{"compound": "ordered AlAs₀.₂₅Sb₀.₇₅", "space_group": "R3m, #160", "system": "lattice fixed to that of Ga₄AsSb₃", "method": "DFT-PBEsol", "remark": "without LO-TO splitting", "highest zone-center phonon [cm-1]": 360}
{"compound": "AlSi2HS", "space_group": "P3m1", "method": "DFT (LDA)", "computed band gap [eV]": 1.02}
{"compound": "GeIrZr", "space_group": "P-6m2, #187", "method": "vdW-DF-cx", "formation energy [eV/atom]": -0.86}
{"compound": "Ba₄ClSbTe₂", "space_group": "I4/mmm, #139", "method": "DFT-PBEsol", "remark": "doubtful", "electron effective mass [m_e]": 0.36}
{"compound": "BeZnTe2", "space_group": "P-4m2", "system": "+0.8% uniaxial strain along [110]", "method": "DFT-PBEsol", "lowest optical phonon at the zone centre (negative if imaginary) [cm⁻¹]": 71.71, "mean electronic relative permittivity": 8.234, "mean lattice thermal conductivity at 300 K [W/(m K)]": 20.85, "lattice thermal conductivity across the c axis at 300 K [W/(m K)]": 21.95, "lattice thermal conductivity along the c axis at 300 K [W/(m K)]": 18.64, "mean lattice thermal conductivity at 300 K with a single isotope of each element [W/(m K)]": 22.68}
{"compound": "Cl₄CuSc", "space_group": "I-4, #82", "method": "vdW-DF-cx", "volume [Å³/atom]": 24.7}
{"compound": "In₂NiPdZn₂Zr₂", "space_group": "P-4m2, #115", "method": "DFT (r2SCAN)", "volume [Å³/atom]": 17.1}
{"compound": "AuClINa", "space_group": "R3m, #160", "method": "WC", "formation energy [eV/atom]": -0.81}
{"compound": "AlCu₃In₂O₆", "space_group": "C2/m, #12", "method": "DFT-PBEsol", "remark": "doubtful", "hole mass (harmonic mean over directions) [m_e]": 6.118}
{"compound": "InO₂Rb", "space_group": "R3m, #160", "method": "mBJ", "remark": "doubtful", "hole mass (harmonic mean over directions) [m_e]": 2.207}
{"compound": "AcAgOSe", "space_group": "P4/nmm, #129", "system": "+1.5% (110) biaxial strain, out-of-plane dimension fixed", "method": "DFT-PBEsol", "energy relative to the unstrained cell [meV/atom]": 4.481, "mean in-plane stress, positive in tension [GPa]": 2.259}
{"compound": "α-cristobalite germanium oxide", "system": "[100] axis strained uniaxially by +0.75%", "method": "r²SCAN-L", "computed smallest direct gap [eV]": 3.551, "expt.": "unstrained GeO2 (rutile, P42/mnm): band gap = 4.68 eV"}
{"compound": "ZrNb3O6", "space_group": "R-3", "method": "DFT (r2SCAN)", "hole mass (harmonic mean over directions) [m_e]": 2.685}
{"compound": "HfS₃Se₅Sn₃", "space_group": "P3m1, #156", "method": "rVV10", "bulk modulus [GPa]": 35}
{"compound": "BIn₃NP₃", "space_group": "Cm, #8", "method": "DFT (LDA)", "remark": "doubtful: it includes the strain energy of another functional's geometry", "formation energy [eV/atom]": 0.00}
{"compound": "CoCrF₆", "space_group": "R-3, #148", "method": "DFT (r2SCAN)", "remark": "not the ground state; doubtful: the run may have ended in a false, metastable or unconverged electronic or spin state; without LO-TO splitting", "highest zone-center phonon [cm-1]": 755}
{"compound": "In₃Li", "space_group": "I4/mmm, #139", "method": "PET-OMAD-S (machine-learned potential)", "lowest optical phonon at the zone centre (negative if imaginary) [cm⁻¹]": 72.98}
{"compound": "GeMg₂P₄Pb", "space_group": "I-4, #82", "system": "lattice fixed to that of Mg₂PbGeAs₄", "method": "DFT-PBEsol", "remark": "without LO-TO splitting", "highest zone-center phonon [cm-1]": 316}
{"compound": "ordered CdBr₀.₅Cl₂.₅", "space_group": "C2, #5", "method": "DFT-PBEsol", "transverse speed of sound in a polycrystal [km/s]": 0.670, "elastic Debye temperature [K]": 68.70}
{"compound": "NiAu3In2", "space_group": "P-3m1", "method": "DFT-PBEsol", "lowest optical phonon at the zone centre (negative if imaginary) [cm⁻¹]": 19.39}
{"compound": "Co₂FeNiZr₂", "space_group": "C2/m, #12", "system": "lattice fixed to that of Zr₂Co₂NiPd", "method": "MGGAC", "magnetic moment [μB/atom]": 0.65}
{"compound": "MnPt₇", "space_group": "Fm-3m, #225", "method": "hybrid DFT (HSE06)", "remark": "not the ground state; without LO-TO splitting", "highest zone-center phonon [cm-1]": 211}
{"compound": "GaMgPd₄Zn₂", "space_group": "P4/mmm, #123", "method": "DFT (r2SCAN)", "formation energy [eV/atom]": -0.64}
{"compound": "GeMg₂Se₆Si", "space_group": "R3, #146", "method": "DFT-PBEsol", "computed band gap [eV]": 0.27}